Mg$_{4}$ZnO$_{5}$ [C2/m]
functional: vdW-DF3-opt2
calculated density: 4.24 g cm⁻³
energy relative to competing phases: 21 meV atom⁻¹

Mg$_{7}$Pd$_{2}$Ga$_{2}$ [C2/m]
functional: r2SCAN
calculated density: 4.37 g cm⁻³
energy relative to competing phases: 90 meV atom⁻¹
cohesive energy per atom: 2.65 eV atom⁻¹
D(E$_{F}$): 0.26 per eV per atom